First-principles data

Calculations on a metal-ferroelectric-metal stack of (111)-oriented Pca2_1 Hf0.5Zr0.5O2 and Rh(111) electrodes at zero bias (single-domain ordered-alloy film of 4 cation layers, abrupt interfaces, fcc-Rh coherently strained to the film, cubic fluorite as the polarization reference) with r²SCAN+rVV10 (remark: not checked against measurements) yield a mean out-of-plane polar cation–anion off-centring in the bulk material of 0.17 angstrom.
With r²SCAN+rVV10, we obtain for a capacitor stack at 0 V (film: wurtzite Al0.67Sc0.33N (0001), both electrodes: Zr (0001)) (single-domain film of 8 cation layers, zigzag-chain ordering of the minority cation, hcp Zr coherently strained to the film) (remark: not checked against measurements) a mean out-of-plane polar cation–anion off-centring in the bulk material of 0.50 angstrom.
With r²SCAN+rVV10, we obtain for a shorted capacitor of wurtzite GaN (0001) between Zr(0001) electrodes (8 cation planes thick, hcp Zr strained to fit the film, single domain) (remark: not checked against measurements) a mean out-of-plane polar cation–anion off-centring in the bulk material of 0.64 angstrom.
With r²SCAN+rVV10, we obtain for a ferroelectric Pca2_1 Hf0.5Zr0.5O2(001) film sandwiched between C-terminated TiC(111) electrodes under short-circuit conditions (8 cation planes thick, ordered alloy, rock-salt TiC strained to fit the film, single domain, polarization counted from cubic fluorite) (remark: not checked against measurements) a mean out-of-plane polar cation–anion off-centring in the bulk material of 0.29 angstrom.
With r²SCAN+rVV10, we obtain for a shorted capacitor of polar (Pca21) ZrO2 (001) between V-ended VN(111) electrodes (8 cation planes thick, rock-salt VN strained to fit the film, abrupt single-domain model, polarization counted from cubic fluorite) (remark: not checked against measurements) a mean out-of-plane polar cation–anion off-centring in the bulk material of 0.29 angstrom.
With r²SCAN+rVV10, we obtain for a polar Pca2_1 Hf0.5Zr0.5O2(001) slab between the (110) faces of two aluminum electrodes shorted together (single-domain ordered-alloy film of 8 cation layers, abrupt interfaces, fcc-Al coherently strained to the film, cubic fluorite as the polarization reference) (remark: not checked against measurements) a mean out-of-plane polar cation–anion off-centring in the bulk material of 0.29 angstrom.
Calculations on a polar Pca2_1 HfO2(001) slab between the (111) faces of two iridium electrodes shorted together (single-domain film of 8 cation layers, sharp interfaces, fcc Ir electrodes strained to the film lattice, P relative to cubic fluorite) with r²SCAN+rVV10 (remark: not checked against measurements) yield a mean out-of-plane polar cation–anion off-centring in the bulk material of 0.29 angstrom.
With r²SCAN+rVV10, we obtain for a shorted capacitor of tetragonal (P4mm) PbTiO3 (001) between Pt(001) electrodes (17 cation planes thick, ending in PbO, fcc Pt strained to fit the film, single domain, with Ba in place of all the outermost cations at its top interface, polarized away from the top interface) (remark: not checked against measurements) a mean out-of-plane polar cation–anion off-centring in the bulk material of 0.41 angstrom.
With r²SCAN+rVV10, we obtain for a shorted capacitor of wurtzite Al0.67Sc0.33N (0001) on Pt(111) and under Al(111) (8 cation planes thick, ordered alloy with zigzag chains of the rarer cation, fcc Pt and fcc Al strained to fit the film, abrupt single-domain model, polarized away from the top interface) (remark: not checked against measurements) a mean out-of-plane polar cation–anion off-centring in the bulk material of 0.50 angstrom.
With r²SCAN+rVV10, we obtain for a capacitor at V = 0 (film: wurtzite Al0.75Sc0.25N (0001), both electrodes: TaN (111) with N termination) (single-domain film of 8 cation layers, zigzag-chain ordering of the minority cation, abrupt interfaces, rocksalt TaN coherently strained to the film) (remark: not checked against measurements) a mean out-of-plane polar cation–anion off-centring in the bulk material of 0.55 angstrom.
With r²SCAN+rVV10, we obtain for a short-circuited capacitor of tetragonal P4mm BaTiO3(001) with Ru-terminated RuAl(001) electrodes (thickness 17 cation planes, terminated by BaO, RuAl in the CsCl structure strained to match the ferroelectric, abrupt junctions, single-domain state) (remark: not checked against measurements) a mean out-of-plane polar cation–anion off-centring in the bulk material of 0.14 angstrom.
With r²SCAN+rVV10, we obtain for a polar Pca2_1 HfO2(001) slab between the (110) faces of two tungsten electrodes shorted together (4 cation layers thick, bcc W strained to match the film, single domain with abrupt interfaces, polarization relative to cubic fluorite) (remark: not checked against measurements) a mean out-of-plane polar cation–anion off-centring in the bulk material of 0.29 angstrom.
With r²SCAN+rVV10, we obtain for a wurtzite Al0.75Sc0.25N(0001) capacitor with B-terminated TiB2(0001) electrodes under short-circuit boundary conditions (TiB2 of AlB2 structure type constrained to the film's in-plane cell, ordered alloy 8 cationic layers thick with minority cations along zigzag chains, one domain, sharp interfaces) (remark: not checked against measurements) a mean out-of-plane polar cation–anion off-centring in the bulk material of 0.55 angstrom.
With r²SCAN+rVV10, we obtain for a capacitor at V = 0 (film: wurtzite Zn0.67Mg0.33O (0001), both electrodes: NbN (111) with N termination) (single-domain film of 8 cation layers, zigzag-chain ordering of the minority cation, abrupt interfaces, rocksalt NbN coherently strained to the film) (remark: not checked against measurements) a mean out-of-plane polar cation–anion off-centring in the bulk material of 0.61 angstrom.
Calculations on a metal-ferroelectric-metal stack of (001)-oriented P4mm BaTiO3 and V(001) electrodes at zero bias (17 cation layers, TiO2-terminated, bcc V strained to match the film, abrupt interfaces, single domain) with r²SCAN+rVV10 (remark: not checked against measurements) yield a mean out-of-plane polar cation–anion off-centring in the bulk material of 0.14 angstrom.
Calculations on a shorted capacitor of polar (Pca21) ZrO2 (111) between W(111) electrodes (6 cation planes thick, bcc W strained to fit the film, abrupt single-domain model, polarization counted from cubic fluorite) with r²SCAN+rVV10 (remark: not checked against measurements) yield a mean out-of-plane polar cation–anion off-centring in the bulk material of 0.17 angstrom.